Simulation summary

When ordered Hf₀.₇₅Zr₀.₂₅O₂ [No. 115] is calculated with SCAN, the calculated energy gap is 4.87 eV. As measured, unstrained TiO2 (phase not stated) has a band gap of 3.03 eV (0 K, direct). We ran HSE06 on TiO₂ [No. 137] (on the lattice of HfO2) and found that its calculated energy gap is 3.17 eV. When CuLi₂KO₂ [No. 107] is calculated with MS2, the calculated energy gap is 2.94 eV. In the lab, Si0.5Ge0.5 (alloy, amorphous) shows an optical gap of 1.43 eV (film, hydrogenated a-Si,Ge:H, about 50 at.% Ge, magnetron sputtered, Tauc plot). We ran PBEsol on ordered Si₀.₅Ge₀.₅ [No. 40] (+2% uniaxial strain along [010]) and found that its calculated energy gap is 0.24 eV. Experimentally, unstrained Y2O3 (Ia-3) has a band gap of 5.6 eV (approximate value). We ran HSE06@PBE on A-type Y₂O₃ [No. 164] (-2% biaxial strain in the (10-10) plane) and found that its calculated energy gap is 5.95 eV. When ordered In₀.₇₅Al₀.₂₅P₀.₂₅As₀.₇₅ [No. 160] is calculated with PBE+D3(BJ), the calculated energy gap is 0.44 eV. Measurements on GaS (P63/mmc) find a band gap of 2.53 eV. We ran r2SCAN+D3(BJ) on beta-GaS (started as P63/mmc) and found that its calculated energy gap is 1.84 eV. When NbLi₂AsO₆ [No. 148] (on the lattice of Li2NbSbO6) is calculated with HSE06@PBE, the calculated energy gap is 3.33 eV. We ran PW91 on Hg₆STe₅ [No. 8] and found that its calculated energy gap is 0.00 eV. We ran PBE on CuMg₄O₅ [No. 87] and found that its calculated energy gap is 0.00 eV. When ZrPtS4 [P2/m] is calculated with GW (G0W0@PBE), the calculated energy gap is 1.25 eV. When HgCdAsCl [No. 156] (at 1 GPa) is calculated with PBE+D3, the calculated energy gap is 0.00 eV. We ran PBE+D3 on Bi₂Sb₄Te₉ [No. 164] and found that its calculated energy gap is 0.22 eV. We ran r2SCANh on GaScO3 [R-3c] and found that its calculated energy gap is 4.71 eV. When SnZnPAs [No. 24] (-3% biaxial strain in the (001) plane, other dimensions held) is calculated with PBE, the calculated energy gap is 0.38 eV. When BiCuSe₂ [No. 59] (+2.4% biaxial strain in the (010) plane) is calculated with PBE+D3, the calculated energy gap is 0.00 eV.